With HSE06-D3(BJ)//r²SCAN+rVV10, we obtain for the reaction O-Zr(C5H5)(NMe2)2* + OH → O-Zr(C5H5)(NMe2)(OH)* + NMe2 (ligand's substitution by a radical; following O-H* + ZrCp(NMe2)3 → O-Zr(C5H5)(NMe2)2* + HNMe2; the grafted Zr is bonded to one O of the surface) on α-cristobalite SiO2(101) with 4.9 single silanols per nm² (1.63 nm² cell) (remark: not checked against measurements) a reaction energy (from the separated reactants to the separated products) of -1.60 eV.